Calculated properties

atomic F adsorbed on fluorinated monoclinic HfO2(001), with 7.6 bridging F per nm², at an adsorbate coverage of 0.95 per square nanometre | rev-vdW-DF2//r2SCAN+rVV10 (remark: not checked against measurements; one of several forms of this termination; the surface is metastable, as it has a lower form) | adsorption energy E_ads (negative = exothermic) -2.34 eV | adsorption energy relative to ½ F2 -1.16 eV
amorphous Si3N4 with 4.3 NH2 and 4.3 NH per nm², reaction NH2* + PhCOOH → C7H5O2* + NH3 (PhCOOH = benzoic acid), 1.16 nm² cell, gas at 10 Pa | transition-state theory on ωB97M-V//r2SCAN+rVV10 (remark: not checked against measurements; its edge-sharing tetrahedra may be unusually reactive; one patch of a glass that a learned potential made; the slab has a lower form) | kB T² d ln k_des/dT for the gaseous product at 250 °C 0.20 eV | log10(k_des/s⁻¹) of the gaseous product at 250 °C 13.0
initially bare rutile SnO2(110), after adsorbing 1.6 HCl per nm², 1.29 nm² cell | r2SCAN+rVV10 (remark: sensitive to the slab's thickness) | Q_Bader (mean) of added H bound to 1 O 0.63 e | mean H-O bond length for added H bonded to 1 O 0.972 Å
the first transition state in the aqueous cleavage of the Si-H bond of Si(SiH3)F2-H (a cluster model of silicon) by water, 3 further explicit waters, in pure water, associative path; at this point: Si-O forms and 2 H transfers | B3LYP-D4/C-PCM | interatomic distance r(Si-H) for the bond to the departing group 1.486 Å | unsigned wavenumber of the imaginary mode 549 cm⁻¹ | internuclear distance of the nascent Si–O bond 1.821 Å | angle θ between the incipient bond and the bond to the leaving group (LG) 92 °
cubic NiAl (nickel monoaluminide) [No. 221], step along [010] on the Al-ended (100) surface, 1 ML step without reconstruction, from vicinal (201) (w_terrace = 5.7 Å), 2nd most stable step-edge termination at mid-range μ in PBEsol, CN_min = 6 (Al), ΔN_Al = +0.5 per period referenced to bulk and terraces | LDA on rescaled PBEsol geometries (remark: the same calculation in r2SCAN+rVV10 missed its lab check) | step formation energy per period at chemical potentials midway between the elemental limits 698 meV | step line energy at the midpoint of the chemical potential range bounded by the pure elements 246.0 meV/Å | E_step per period (Ni-rich, μ_Ni = μ of pure Ni) 1053 meV | E_step per period (Al-rich, μ_Al = μ of pure Al) 343 meV
clean (0001) facet of Ru, reaction [C4H10O3P]H* + Hf(NEtMe)4 → [C4H10O3P]Hf(NEtMe)3* + HNEtMe (Hf(NEtMe)4 = tetrakis(ethylmethylamido)hafnium) at a full inhibitor layer of butylphosphonic acid (bound by BuPO3H2 → PC4H10O3* + ½ H2; 5.7 per nm²), less one molecule per cell,, lateral cell area: 1.57 nm² | rev-vdW-DF2//r2SCAN+rVV10 (remark: not checked against measurements; a chelated product may be lower; a product has no bond to the surface, and might desorb; the reference layer relaxed to a lower form; the separated products may be too high) | reaction energy including product desorption, relative to the separated reactants -0.72 eV
amorphous SiO2 with 4.1 Si-CH3 per nm², intact adsorbed HfBr4, coverage 0.69 per nm² | r2SCAN on r2SCAN+rVV10 geometries (remark: one small patch, and a learned potential made the glass) | ΔE_vac relative to the adsorbate-free surface 1.12 eV
Ga + Nb system (two neutral atoms in free space), lowest electronic state found, relative to the separated-atom limit | scalar-relativistic r2SCAN (remark: not checked against measurements) | interaction energy at a separation of 0.7 Å 594.9 eV | interaction energy at a separation of 0.8 Å 352.2 eV | interaction energy at a separation of 0.9 Å 219.5 eV | interaction energy at a separation of 1 Å 140.6 eV | interaction energy at a separation of 1.1 Å 90.99 eV | interaction energy at a separation of 1.2 Å 59.08 eV
the aqueous equilibrium [Co(CH2N5)(H2O)5]⁺ ⇌ [Co(CH2N5)(OH)(H2O)3] + H2O + H⁺, ligand, in any protonation state: 5-aminotetrazolate | ωB97M-V/C-PCM//B3LYP-D4 with no outer waters and a literature proton hydration energy (remark: the same calculation in ωB97M-V/SMD missed its lab check) | dissociation constant (pKa, 25 °C) 8.8
tetragonal WSi2 (tungsten disilicide) [No. 139], free-standing 0.68 nm thick (110) film, 3 monolayers | RPBE on rescaled r2SCAN geometries (remark: not checked against measurements) | per-atom excess energy E_exc vs. bulk (0 K) 0.530 eV atom⁻¹ | excess energy per unit nominal surface area at 0 K 2.11 J/m²
the reaction SiH2I* → SiHI* + H* on Si-terminated CoSi2(111) | rev-vdW-DF2 (remark: this method missed its lab check) | reaction barrier measured from the adsorbed reactant 0.22 eV
GaN (wurtzite), Ca content 8.33% and Ti content 8.33% of cation sites, zero stress, one Ga40Ca4Ti4N48 SQS supercell, coherent switching path through the planar layered-hexagonal structure | DFT (PBEsol) (remark: the same calculation in r2SCAN+rVV10 missed its lab check; real films switch at far lower fields) | intrinsic coercive field from max. dE/dP along the path, forward switching 31.1 MV/cm | intrinsic coercive field from the maximum slope of the switching path, backward 30.3 MV/cm
amorphous indium gallium zinc oxide with an atomic ratio of In:Ga:Zn = 3:1:1, In atom (bonded to 5 O; to 6 O without the defect; 2.63 Å from the defect) at interstitial H (charge +1; as a hydroxyl; nearest metals Ga at 2.6 Å, In at 2.6 Å, In at 2.6 Å, In at 3.0 Å and Zn at 3.2 Å) | r2SCAN meta-GGA (remark: such values missed their lab check, which had only other elements; a learned potential made the glass) | ¹¹⁵In C_Q -268 MHz | electric field gradient asymmetry parameter 0.53
Cu2O(100) with 5.6 bridging OH per nm² (a model of copper's native oxide), reaction RuCpEt(CO)2 → C9H9O2Ru* + H* (by C-H scission; RuCpEt(CO)2 = dicarbonyl(cyclopentadienyl)(ethyl)ruthenium), 1.43 nm² cell | r2SCAN+rVV10 | Bader charge of the reacting Cu atom at the transition state 0.56 e | Bader charge of the reacting O atom at the transition state -1.19 e | Bader charge of the reacting C atom at the transition state -0.44 e | Bader charge of the reacting H atom at the transition state 0.44 e
neodymium-doped zinc blende GaN, 4.17 at.% on the cation sublattice, fully relaxed, single Ga46Nd2N48 SQS | HSE06 on r2SCAN+rVV10 geometries (remark: not checked against measurements) | energy relative to the wurtzite-type (B4) structure 25.1 meV per formula unit
gaseous Si(OH)2 | ωB97M-V//PBE0-D3(BJ) | multiplicity of the most stable spin state 1
AlN (aluminum nitride), nitrogen–aluminum divacancy (V_N–V_Al), charge +3, spin 3/2, about Cs symmetry, nucleus: Al with 4 N at 1.87 to 1.90 Å, 1.9 Å from the atom with the most spin, mean of 2 alike | r2SCAN on HSE06 geometries (remark: a state with opposed spins is lower; the ground state is unsure; the isotropic part lacks core polarization) | isotropic component of the aluminum-27 hyperfine interaction -9.30 MHz | ²⁷Al dipolar hyperfine coupling b (A∥ = a_iso + 2b) 0.45 MHz
S-adsorbed Mo(110) (θ = 1.2 S/nm², initially adsorbate-free surface), removal of one surface atom as Mo(g), lateral cell area of 0.84 nm² | RPBE//r2SCAN+rVV10 (remark: not checked against measurements; an upper bound) | ΔE_rem (minimum over sites found, any ligands supplied by the surface) 6.78 eV
hydrogen interstitial (H_i) in a-In-Ga-Zn-O with In:Ga:Zn = 2:1:2, site-averaged value | HISS + transition-state theory with r2SCAN prefactors (remark: a learned potential made the glass; not checked against measurements; only 4 of 28 sites gave a value; in r2SCAN it would probably ionise first at some sites; a larger cell would probably lower r2SCAN's barrier at most sites) | log10(k/s⁻¹) for the lowest-barrier M–H → hydroxyl conversion at 100 °C, q = -1 -9.9 | log10(k/s⁻¹) for the lowest-barrier M–H → hydroxyl conversion at 250 °C, q = -1 -3.2 | log10(k/s⁻¹) for the lowest-barrier M–H → hydroxyl conversion at 400 °C, q = -1 0.5
amorphous InGaZnO4, O atom (bonded to 2 Ga and 1 Zn; 3.85 Å from the defect) at interstitial H (charge +1; as a hydroxyl; nearest metals Ga at 2.5 Å, Ga at 2.6 Å, In at 2.6 Å, Ga at 2.9 Å and Zn at 3.1 Å) | LAK on r2SCAN geometries (remark: such values missed their lab check; a learned potential made the glass) | ¹⁷O NMR quadrupolar coupling parameter C_Q 5.22 MHz
cleavage of the Si–Si bond in the Si cluster model SiH(SiH3)F-SiH3 by aqueous OH⁻, microsolvated by 3 extra waters, 1 mol/L etchant, associative route | ωB97M-V/C-PCM//B3LYP-D4 (remark: this method missed its lab check) | ΔG(separated reactants → reactant complex) at 25 °C 36.3 kJ/mol | ΔG of the first intermediate (adduct) vs. separated reactants at 25 °C -23.6 kJ/mol | ΔG(TS2, Si–Si cleavage) vs. separated reactants at 25 °C -1.7 kJ/mol | G(INT2) − G(separated reactants) at 25 °C (bond broken, new group on the center) -9.7 kJ/mol | product-complex free energy at 25 °C, referenced to the free reactants -119.1 kJ/mol
regular Si-N bond near the interface of nitrided SiO2 on 4H-SiC(11-20), 0.8 Å into the 4H-SiC from interface 1, total charge 0, reaction: among the atoms of Si-N + HF, a step that breaks F-H and forms Si-F and N-H | r2SCAN+rVV10 (remark: one path at one site in one model; not checked against measurements) | initial-state energy on the reaction path, measured from the bare neutral site and isolated HF -0.25 eV | energy of the final state with respect to the neutral site plus free HF 0.20 eV
β-gallium(III) oxide, Pt on the Ga site (Pt_Ga), octahedral Ga site, +1 charge state, free-carrier scattering neglected, defect concentration 1×10²⁰ cm⁻³ | PBEsol (partly with r2SCAN force constants) + T-matrix and Boltzmann transport (remark: the same calculation in r2SCAN missed its lab check on dopants that give free carriers) | avg. phonon-defect scattering rate (ΔM only, f = 1.5 THz) 2.7 ns⁻¹ | avg. phonon-defect scattering rate (ΔM only, f = 2 THz) 17 ns⁻¹ | avg. phonon-defect scattering rate (ΔM only, f = 3 THz) 82 ns⁻¹ | avg. phonon-defect scattering rate (ΔM only, f = 4 THz) 48 ns⁻¹ | avg. phonon-defect scattering rate (ΔM only, f = 6 THz) 23 ns⁻¹
wz-Al0.67Sc0.33N with a cation-site In concentration of 2.08%, fully relaxed, single Al31Sc16InN48 SQS | HSE06 hybrid DFT (remark: the same calculation in r2SCAN+rVV10 missed its lab check) | ε∞ perpendicular to c 4.77 | ε∞,∥ 5.00